Calculated properties

formula; symmetry; case; method; remark; result
Ag2HgSnS2Se2; Fmm2; -1.2% biaxial strain in the (001) plane; LDA; -; "E_strain 1.083 meV atom⁻¹; direction-averaged in-plane stress σip (positive for tension) -0.584 GPa"
TaVMoRu; P4mm; +1.5% biaxial strain in the (100) plane, other dimensions held; PET-MAD-S 1.6 (machine-learned potential); -; "E_strain 10.17 meV atom⁻¹; direction-averaged in-plane stress σip (positive for tension) 6.998 GPa"
zinc-blende AlN; -; applied [110]–[001] shear of +2.25%; PBEsol; -; "E_strain 2.974 meV atom⁻¹; σ_shear 4.033 GPa"
Be2Mg2Se3Te; R3m, no. 160; -1% [1-100] uniaxial strain; r2SCAN; -; "E_strain 0.479 meV atom⁻¹; applied uniaxial stress (σ > 0 for tension) -0.668 GPa"
ScAuGe (scandium gold germanide); F-43m, no. 216; -0.8% [111] uniaxial strain; PBEsol; -; "E_strain 0.648 meV atom⁻¹; applied uniaxial stress (σ > 0 for tension) -1.253 GPa"
CdHgS2; I-42d; +1.5% biaxial strain in the (100) plane, other dimensions held; PBEsol; -; "E_strain 4.338 meV atom⁻¹; direction-averaged in-plane stress σip (positive for tension) 1.793 GPa"
Li4Se3S; P3m1; +5.4% shear strain between [0001] and [11-20]; PBEsol; -; "E_strain 0.947 meV atom⁻¹; σ_shear 0.247 GPa"
half-Heusler ZrRuTe; -; uniaxial [111] strain of +2.4%, laterally clamped; PBEsol; -; "E_strain 8.380 meV atom⁻¹; applied uniaxial stress (σ > 0 for tension) 5.372 GPa"
Cd2HgSe3 (cadmium mercury selenide); Cc, no. 9; +1.5% (001) biaxial strain, out-of-plane dimension fixed; MACE-MPA-0 (machine-learned potential); -; "E_strain 3.763 meV atom⁻¹; direction-averaged in-plane stress σip (positive for tension) 1.281 GPa"
Al5BN6; P31m, no. 157; uniaxial [0001] strain of +3%, laterally clamped; PBEsol; -; "E_strain 10.36 meV atom⁻¹; applied uniaxial stress (σ > 0 for tension) 11.65 GPa"
SrCa2As2 (strontium calcium arsenide); P-3m1, no. 164; under biaxial strain of -1.2% in the (0001) plane; r2SCAN+D3(BJ)-ATM; -; "E_strain 2.158 meV atom⁻¹; direction-averaged in-plane stress σip (positive for tension) -0.972 GPa"
V5Mo; P-3m1; +1.2% biaxial strain in the (0001) plane; HSE06; doubtful; E_strain 2.866 meV atom⁻¹
K2BaMo2O8 (potassium barium molybdenum oxide); R-3m, no. 166; +1% [1-100] uniaxial strain; r2SCAN; -; "E_strain 0.209 meV atom⁻¹; applied uniaxial stress (σ > 0 for tension) 0.403 GPa"
ottemannite Sn2S3; -; under biaxial strain of -1.5% in the (001) plane; rVV10; -; "E_strain 2.185 meV atom⁻¹; direction-averaged in-plane stress σip (positive for tension) -0.968 GPa"
Ga3PAs2; P3m1; +0.5% uniaxial strain along [0001]; GFN1-xTB (tight binding); -; "E_strain 0.190 meV atom⁻¹; applied uniaxial stress (σ > 0 for tension) 0.520 GPa"
GaBr2I; P6_3/mmc, no. 194; -1.5% (11-20) biaxial strain, out-of-plane dimension fixed; LDA; doubtful: it relaxed to a cell whose proportions differ from the given one's by over 8%; "E_strain 3.668 meV atom⁻¹; direction-averaged in-plane stress σip (positive for tension) -1.161 GPa"
Cd3Zn4Se7 (cadmium zinc selenide); R3m, no. 160; +2% (0001) biaxial strain, out-of-plane dimension fixed; MACE-MPA-0+D3(BJ) (machine-learned potential); -; "E_strain 7.368 meV atom⁻¹; direction-averaged in-plane stress σip (positive for tension) 2.228 GPa"
HgCd3O4; Pmmm; -1.5% uniaxial strain along [010]; r2SCAN+D3(BJ)+SOC; -; "E_strain 1.174 meV atom⁻¹; applied uniaxial stress (σ > 0 for tension) -1.941 GPa"
Cs4AuCuAs2; C2/m; +1.5% uniaxial strain along [100]; r2SCAN+rVV10; -; "E_strain 0.490 meV atom⁻¹; applied uniaxial stress (σ > 0 for tension) 0.302 GPa"
InAlP2 (indium aluminum phosphide); I-42d, no. 122; under biaxial strain of +1.5% in the (001) plane; LDA; -; "E_strain 3.414 meV atom⁻¹; direction-averaged in-plane stress σip (positive for tension) 1.615 GPa"
fluorite CaF2; -; +3% (110) biaxial strain, out-of-plane dimension fixed; PET-OMat-S (machine-learned potential); -; "E_strain 13.19 meV atom⁻¹; direction-averaged in-plane stress σip (positive for tension) 4.661 GPa"
WMo3S8 (tungsten molybdenum sulfide); P-6m2, no. 187; applied [1-100]–[0001] shear of +1.12%; GFN1-xTB (tight binding); doubtful: it relaxed to a cell whose proportions differ from the given one's by over 8%; "E_strain 0.052 meV atom⁻¹; σ_shear 0.089 GPa"
GaAl2N3; P3m1; -2% uniaxial strain along [0001]; r2SCAN; -; "E_strain 5.896 meV atom⁻¹; applied uniaxial stress (σ > 0 for tension) -8.623 GPa"
BiSbO3; Pna2_1, no. 33; -1.5% [100] uniaxial strain; PBEsol; -; "E_strain 0.694 meV atom⁻¹; applied uniaxial stress (σ > 0 for tension) -0.865 GPa"